Calculated properties

CsHgGa2I8 (space group P-3) was studied in HSE06, where its computed smallest direct gap equals 0.72 eV and its computed energy gap including spin-orbit interaction equals 0.51 eV.
Within r2SCAN+rVV10, CsAg2NbBr8 (space group P-1) is found to have a computed smallest direct gap of 0.25 eV.
Within HSE06, La2MnVO6 (space group P21/c) is found to have a computed smallest direct gap of 1.71 eV.
stannite-type Cu2FeGeS4 was studied in GW (G0W0 from r2SCAN), where its computed smallest direct gap equals 1.23 eV, its computed energy gap including spin-orbit interaction equals 1.17 eV, its renormalisation factor Z at the valence-band maximum equals 0.62 and its quasiparticle residue at the bottom of the conduction band equals 0.67.
sørensenite (Na4Be2SnSi6O18·2H2O) was studied in r2SCAN, where its computed smallest direct gap equals 5.00 eV and its computed energy gap including spin-orbit interaction equals 5.00 eV.
Within HSE06, FePO4 (space group Pc) is found to have a computed smallest direct gap of 4.38 eV.
Within r2SCAN+rVV10, Cs3FeSe3 (space group Cmce) is found to have a computed smallest direct gap of 1.45 eV.
TaNbV2O6 (space group R3) was studied in HSE06, where its computed smallest direct gap equals 1.49 eV.
LiCuZrSeS2 (space group Cmcm) was studied in HSE06, where its computed smallest direct gap equals 0.92 eV and its computed energy gap including spin-orbit interaction equals 0.92 eV.
C16H10CrO6S (space group P2_1/m) was studied in HSE06, where its computed smallest direct gap equals 2.82 eV and its computed energy gap including spin-orbit interaction equals 2.82 eV.
K2Y2HfSe6 (space group C2/m) was studied in HSE06, where its computed smallest direct gap equals 2.92 eV, its computed energy gap including spin-orbit interaction equals 2.21 eV and its computed spin-orbit-corrected direct band-gap energy equals 2.90 eV.
Within r2SCAN, Ca2MgS3 (space group Immm) is found to have a computed smallest direct gap of 3.66 eV.
K4AuO4 (space group I4/m) was studied in r2SCAN, where its computed smallest direct gap equals 0.12 eV and its computed energy gap including spin-orbit interaction equals 0.06 eV.
Within HSE06, CsAgAu2Se2 (space group C2/m) is found to have a computed smallest direct gap of 2.43 eV, a computed energy gap including spin-orbit interaction of 2.05 eV and a computed spin-orbit-corrected direct band-gap energy of 2.31 eV.
Ag2GaBSe4 (space group I-4) was studied in HSE06, where its computed smallest direct gap equals 1.94 eV and its computed energy gap including spin-orbit interaction equals 1.92 eV.
SrSb2F10 (space group Cc) was studied in HSE06, where its computed smallest direct gap equals 5.11 eV, its computed energy gap including spin-orbit interaction equals 4.88 eV and its computed spin-orbit-corrected direct band-gap energy equals 5.11 eV.